| Formula | Method | Valence offset (film less substrate) [eV] | Conduction offset (film less substrate) [eV] |
|---|---|---|---|
| SrMg2N2(0001)/rhombohedral alumina(0001) junction | r2SCAN+rVV10 with HSE06 band edges | 4.56 | -0.691 |
| strontium oxide (100)/indium monoselenide (0001) (P6_3/mmc) junction | r2SCAN+rVV10 with HSE06 band edges | 0.716 | 4.37 |
| tricalcium tungstate (001)/zinc telluride (110) junction | r2SCAN+rVV10 with HSE06 band edges | -3.12 | -0.534 |
| Immm Na2PtO2(011) on P-43m Cu3VS4(110), fit 2 | r2SCAN+rVV10 with HSE06 band edges | 0.507 | 1.69 |
| hexagonal cadmium selenide (10-10)/ScPdSb(100) junction | r2SCAN+rVV10 with HSE06 band edges | -1.65 | -0.590 |
| barium selenide (100)/CdZnTe2(100) [zincblende (110)] junction | r2SCAN+rVV10 with HSE06 band edges | -0.733 | 0.405 |
| magnesium metavanadate (10-1)/tungsten diselenide (0001) junction, fit 2 | r2SCAN+rVV10 with HSE06 band edges | -3.35 | -0.780 |
| ScAl3C3(0001)/copper indium diselenide (101) junction | r2SCAN+rVV10 with HSE06 band edges | 1.29 | 1.27 |